Calculated properties

orthorhombic AuSr2 (space group #58), neutral native strontium interstitial (Sr_i), 24-atom supercell; r²SCAN; density of states N(E) averaged over approximately EF ± 0.4 eV: 0.727 states/eV per atom
tetragonal SnIn2Mg9 (space group #123), neutral nitrogen in an interstitial position (N_i), 24-atom supercell; HSE; density of states N(E) averaged over approximately EF ± 0.4 eV: 0.350 states/eV per atom
Mg3RhPd2Ga3 (space group P-62m), Cu substituting for Mg, 1 in 9; HSE; density of states N(E) averaged over approximately EF ± 0.4 eV: 0.336 states/eV per atom
tetragonal GaNi14Cr (space group #123), neutral gallium on the nickel site (GaNi) (site 3 of 5), 32-atom supercell; GGA-PBEsol; density of states N(E) averaged over approximately EF ± 0.4 eV: 1.456 states/eV per atom; spin polarization ratio near the Fermi energy: -15.91 %; net μ_spin per cell: 7.741 μB; maximum site-projected spin moment: 0.782 μB
monoclinic Ga6Zn6Mn (space group #12); r²SCAN; density of states N(E) averaged over approximately EF ± 0.4 eV: 0.350 states/eV per atom; spin polarization ratio near the Fermi energy: -19.25 %; maximum site-projected spin moment: 3.369 μB
orthorhombic CuNi6Co5 (space group #65), gallium dopant on a cobalt site (GaCo) (site 2 of 3), 1 out of 15; GGA-PBEsol; density of states N(E) averaged over approximately EF ± 0.4 eV: 1.099 states/eV per atom; spin polarization ratio near the Fermi energy: -66.26 %; net μ_spin per cell: 34 μB; maximum site-projected spin moment: 1.749 μB
V6RhCo (space group Pm-3), neutral Rh vacancy, 32-atom cell; HSE; density of states N(E) averaged over approximately EF ± 0.4 eV: 0.661 states/eV per atom
monoclinic In3Ba7O2 (space group #10); mBEEF; density of states N(E) averaged over approximately EF ± 0.4 eV: 0.576 states/eV per atom
tetragonal Ni6PdPt2 (space group #136); r²SCAN; density of states N(E) averaged over approximately EF ± 0.4 eV: 1.042 states/eV per atom; spin polarization ratio near the Fermi energy: -69.38 %; maximum site-projected spin moment: 0.901 μB
rhombohedral Zn2AgBa (space group #160); r²SCAN+SOC; density of states N(E) averaged over approximately EF ± 0.4 eV: 0.560 states/eV per atom
orthorhombic Pt5Cr3 (space group #65); r²SCAN; density of states N(E) averaged over approximately EF ± 0.4 eV: 0.933 states/eV per atom; spin polarization ratio near the Fermi energy: 69.71 %; shear modulus (VRH average): 79.01 GPa; Young's modulus E in the Hill approximation: 210.5 GPa; maximum site-projected spin moment: 3.306 μB; Poisson's ratio (Voigt–Reuss–Hill average): 0.332
full-Heusler GaMnCo2, lutetium dopant on a manganese site (LuMn), 1 out of 8; BEEF-vdW; density of states N(E) averaged over approximately EF ± 0.4 eV: 0.720 states/eV per atom; spin polarization ratio near the Fermi energy: 46.43 %; net μ_spin per cell: 28.82 μB; maximum site-projected spin moment: 2.849 μB